Y$_3$CoZn$_2$ [No. 123]
functional: r2SCAN meta-GGA
spin polarization near E$_F$: -6.65 %
max. atomic spin moment m$_s$: 1.541 μ_B